DFT results

crystal; space group; case; method; remark; result
Cu-Zn compound Cu3Zn; P63/mmc, hexagonal; -; HSE06; -; D(E) averaged from about 0.2 eV below to about 0.2 eV above EF 0.205 states/eV per atom
NbSiBi; P4/nmm, tetragonal; -; optB88-vdW; -; D(E) averaged from about 0.2 eV below to about 0.2 eV above EF 0.355 states/eV per atom
Zr2LiS4 (zirconium lithium sulfide); P2/m, monoclinic; on the lattice of Zr2InS4; r2SCAN; -; D(E) averaged from about 0.2 eV below to about 0.2 eV above EF 0.363 states/eV per atom
MnIr8; I4/mmm; -; r2SCAN+rVV10; -; "D(E) averaged from about 0.2 eV below to about 0.2 eV above EF 0.747 states/eV per atom; spin polarization near the Fermi level 4.10 %; largest atomic spin magnetic moment 3.322 μ_B"
LiNi4Sb (lithium nickel antimonide); F-43m, cubic; -; r2SCAN; -; D(E) averaged from about 0.2 eV below to about 0.2 eV above EF 0.843 states/eV per atom
Ca-Rh-Ga compound CaRh3Ga2; P6/mmm, hexagonal; -; mBEEF; doubtful; D(E) averaged from about 0.2 eV below to about 0.2 eV above EF 0.488 states/eV per atom
MoP2 (molybdenum phosphide); C2/m, monoclinic; on the lattice of NbP2; LDA; -; D(E) averaged from about 0.2 eV below to about 0.2 eV above EF 0.379 states/eV per atom
SrCrGe (strontium chromium germanide); P4/nmm, tetragonal; -; PBEsol; not the ground state; "D(E) averaged from about 0.2 eV below to about 0.2 eV above EF 0.673 states/eV per atom; spin polarization near the Fermi level 6.45 %; Voigt–Reuss–Hill shear modulus 29.88 GPa; isotropic Young's modulus in the Voigt–Reuss–Hill (VRH) scheme 72.98 GPa; single-crystal elastic constant C11 123.0 GPa; single-crystal elastic constant C12 19.59 GPa"